We ran our DFT code (PBE) on Rh3Pt/Rh(111) under −2% strain at 220 °C and found that its d-band center ε_d is -2.05 eV, its energy change of the most favourable swap with the second atomic layer is 0.44 eV, its ΔE_ads(CO) is -1.72 eV, its atop CO C-O stretch is 2043 cm⁻¹ and its CO* coverage is 0.50 ML.
When Rh/Pt(111) is calculated with VASP (RPBE), the d-band center ε_d is -1.50 eV, the energy change of the most favourable swap with the second atomic layer is -0.45 eV, the ORR overpotential is 1.40 V, the hydrogen overvoltage is 0.29 V and the U_diss is 0.657 V.
We ran RPBE on Pd/Pt(111) at 150 °C and found that its d-band center ε_d is -1.83 eV, its energy change of the most favourable swap with the second atomic layer is -0.05 eV and its ΔE_ads(CO) is -1.53 eV.